Computed values

Ba3Zn4 in Cmcm by r2SCAN+rVV10 → E_f -0.17 eV/atom
Cu2MgSiSe2S2 in C2, no. 5 by HSE06 → E_f -0.77 eV/atom
Ba3Al2P4 in C2/c, no. 15 by r2SCAN+rVV10 → E_f -1.18 eV/atom
Ti7Pt3 in C2/m, no. 12 by r2SCAN → E_f -0.67 eV/atom
HfTiSe4 in P2/m by optB86b-vdW → E_f -1.23 eV/atom
UNi2Si2 in I4/mmm, no. 139 by r2SCAN → E_f -0.70 eV/atom
half-Heusler lithium zinc phosphide by HSE06 → E_f -0.65 eV/atom
Pa2Ir6B in Fm-3m, no. 225 by PBEsol → E_f -0.78 eV/atom